DFT results

Al2O3 on Si(001), Al atom (bonded to 4 O at 1.73 to 1.86 Å; 4.3 Å from the defect's centre; 3.2 Å into the amorphous Al2O3 from the interface) at a Si dangling bond (backed by two Si and one O) (charge -1; 0.6 Å into the Si from the interface) in a stack | r2SCAN ΔSCF on HSE06 geometries (remark: atoms' shifts narrowly missed their lab check; one small model of the interface; the frozen core made Al's shifts 12% off in test molecules) | Al 2p BE shift (reference: mean peak position inside the amorphous Al₂O₃, defect absent) -0.90 eV